compound, symmetry, case, method, remark, result
NaLiB2N2H10, P-1, "P on N's site, site 2i at 0.11 0.76 0.14", HSE06, -, transition level above valence band (+2/0) 1.62 eV; transition level below conduction band (+2/0) 3.94 eV
ordered In₀.₈₇₅Al₀.₁₂₅As, F4̄3m, "Mg atom occupying an In lattice site (Mg_In), Wyckoff site 24g, x = 0.0, y = 0.25, z = 0.25, growth conditions minimizing the defect's E_form", r²SCAN+rVV10 with HSE06 band edges, -, formation energy with Fermi level at valence band top (charge 0) 0.83 eV; formation energy with Fermi level at valence band top (charge -1) 0.87 eV
Re₃S₄Br, P2₁/c, "(010)-oriented surface, outermost layer S, subsurface S and ReBr, from the bulk band edges", HSE06, -, ionization potential 6.57 eV
YCoAl₂, Cmcm, "(100)-oriented surface, outermost layer YCoAl₂, subsurface YCoAl₂", r2SCAN, -, work function 4.12 eV
BaFeIrP₂, I4/mmm, random substitutional alloy, r2SCAN, -, mean sizes of spin moments in atomic spheres (Fe) 1.59 μB
apatite-type Ba₅V₃O₁₂F, -, "interstitial H (Hᵢ), Δμ at the growth limit of lowest defect ΔH_f", r²SCAN with HSE06 band edges, -, formation energy with Fermi level at valence band top (charge +1) -1.92 eV; formation energy with Fermi level at valence band top (charge -1) 5.48 eV
BaMg2Si2, I4/mmm, "(001) surface, ending in half a plane of Ba over Si", r2SCAN, -, tensile surface stress averaged over directions 0.9 N/m
SnIr₂S₅, P2/m, -, HSE06, -, computed layer band gap 2.00 eV
InTi₄N₃, P6₃/mmc, "(101̄0)-oriented surface, outermost layer In (out of InTi₂N₂), subsurface 2 Ti (out of Ti₄N₂), 2 N (out of InTi₂N₂), InTi₂ (out of InTi₂N₂), Ti₂N₂ (out of Ti₄N₂), Ti₂N₂ (out of InTi₂N₂) and InTi₂N₂", r2SCAN, -, work function 3.37 eV
Li6Ho(BO3)3, P21/c, Li on Ho's site, DD-RSH-CAM, further charges may be stable; 4f levels left out, transition level above valence band (-1/-2) 3.44 eV; transition level below conduction band (-1/-2) 5.69 eV
BiSb₃Te₆, R3̄m, Te antisite on the Bi site (Te_Bi), HSE06, -, transition level above valence band (+1/0) 0.41 eV; transition level below conduction band (+1/0) 0.12 eV
MgW₀.₅Mo₀.₅O₄, P2/c, random substitutional alloy, r2SCAN, -, formation energy -2.57 eV/atom
BaLa₂Te₄, Cmcm, "(001)-oriented surface, outermost layer half a plane of BaTe, subsurface Te", r²SCAN+rVV10, -, computed gap at face 0.73 eV
ZrSiO4, -, "Al migration by the interstitial mechanism, zircon-type, charge +3", RPA+ on HSE06's orbitals, this method missed its lab check, migration barrier (along [0 0 1]) 0.52 eV
SrFe₃O(PO₄)₃, P2₁/m, "(001)-oriented surface, outermost layer O, subsurface O and P, from the bulk band edges", HSE06, -, ionization potential 8.69 eV
bulk 2H-MoS₂, -, "interstitial Li diffusion, singly positive", RPA+ on r²SCAN's orbitals, this method missed its lab check, migration barrier (within the (0 0 1) plane) 0.54 eV